SevenNet-0 (machine-learned potential) run on Sr3SiO5 (I4/mcm, no. 140), barium dopant on a strontium site (Ba_{Sr}) (8-fold site), 1 in 12 finished: ΔE_sub = 0.58 eV
r²SCAN+SOC run on NbNiB (P-62m), Hf substituting for Nb, 1 in 9 (remark: doubtful: it includes the strain energy of another functional's geometry) finished: ΔE_sub = -0.24 eV
DFT (PBEsol) run on MnYb2Se4 (I41/amd, no. 141), bismuth dopant on a manganese site (Bi_{Mn}), 1 in 4 (remark: doubtful) finished: ΔE_sub = -0.04 eV
r²SCAN+rVV10 run on Zr4C3O (Cmmm, no. 65), fluorine dopant on an oxygen site (F_{O}), 1 in 4 finished: ΔE_sub = 1.31 eV
PET-OMat-S (machine-learned potential) run on ZnNiBe6 (R-3m, no. 166), aluminum dopant on a beryllium site (Al_{Be}) (next to 10 Be, 1 Ni and 3 Zn), 1 in 24 finished: ΔE_sub = 0.67 eV
HSE06 hybrid DFT run on SrHOBr (C2/m, no. 12), nitrogen dopant on an oxygen site (N_{O}), 1 in 8 finished: ΔE_sub = 5.24 eV
r2SCAN meta-GGA run on InCuSSe (I212121, no. 24), zinc dopant on a copper site (Zn_{Cu}), 1 in 8 finished: ΔE_sub = 0.17 eV
r2SCAN meta-GGA run on AlCu2PtSc4 (R-3m, no. 166), nickel dopant on a copper site (Ni_{Cu}), 1 in 8 finished: ΔE_sub = -0.28 eV
HSE06 hybrid DFT run on Y5Pd4In (P4/mmm), Ca substituting for Y (14-fold site), 1 in 20 (remark: doubtful) finished: ΔE_sub = 0.35 eV
HSE06 hybrid DFT run on V2TaHfGe2 (P4mm, no. 99), scandium dopant on a hafnium site (Sc_{Hf}), 1 in 4 finished: ΔE_sub = 0.00 eV
r²SCAN+rVV10 run on rhombohedral Sb2Te3 (R-3m, no. 166), cobalt dopant on an antimony site (Co_{Sb}), 1 in 14 finished: ΔE_sub = 0.88 eV
DFT-LDA run on Mo2Se3Te (P-6m2), Cl substituting for Te, 1 in 6 (remark: doubtful: it includes the strain energy of another functional's geometry) finished: ΔE_sub = -0.54 eV
HSE06 hybrid DFT run on Sr8Sb5Te (I-4), Ge substituting for Sb (site 1 of 2), 1 in 10 finished: ΔE_sub = 2.08 eV
r²SCAN+D3(BJ) run on AlYGeO5 (Pbam, no. 55), tin dopant on an aluminum site (Sn_{Al}), 1 in 4 finished: ΔE_sub = 7.31 eV
DFT-LDA run on WN2 (Fd-3m, no. 227), niobium dopant on a tungsten site (Nb_{W}), 1 in 8 (remark: doubtful: it includes the strain energy of another functional's geometry) finished: ΔE_sub = 0.30 eV
DFT (PBEsol) run on Sr2Au4CuSi3 (P-4m2), Ni substituting for Au (site 2 of 3), 1 in 12 (remark: doubtful: it relaxed to a cell whose proportions differ from the given one's by over 8%) finished: ΔE_sub = 0.03 eV
optB86b-vdW run on GeBi4Te7 (P-3m1), Br substituting for Te (site 3 of 4), 1 in 21 (remark: doubtful: it includes the strain energy of another functional's geometry) finished: ΔE_sub = -0.35 eV
HSE06 hybrid DFT run on Cu2GeTe3 (Cm), Sn substituting for Ge, 1 in 5 (remark: doubtful: it includes the strain energy of another functional's geometry) finished: ΔE_sub = -0.32 eV
r²SCAN+D3(BJ) run on Ga2Au (I4/mmm, no. 139), tin dopant on a gallium site (Sn_{Ga}), under -1% of biaxial strain in the (001) plane, 1 in 16 (remark: doubtful: it includes the strain energy of another functional's geometry) finished: ΔE_sub = 0.38 eV
r²SCAN+D3(BJ) run on PtSSe, As substituting for Se (site 2 of 3) in a sheet, 1 in 9 (remark: doubtful: it includes the strain energy of another functional's geometry) finished: ΔE_sub = 1.21 eV
MS-B86bl run on Pt2Si (P31m), Mg substituting for Si (site 1 of 2), 1 in 9 finished: ΔE_sub = 1.27 eV
DFT (PBEsol) run on Ni2LiSi (Fm-3m, no. 225), antimony dopant on a silicon site (Sb_{Si}), 1 in 8 finished: ΔE_sub = 1.20 eV
r²SCAN+SOC run on BiSn2LiSe4 (P2/m, no. 10), hafnium dopant on a bismuth site (Hf_{Bi}), 1 in 4 (remark: doubtful: it includes the strain energy of another functional's geometry) finished: ΔE_sub = -2.74 eV
HSE06 hybrid DFT run on phi-AgIn2 (I4/mcm), Sr substituting for In, 1 in 16 finished: ΔE_sub = -1.15 eV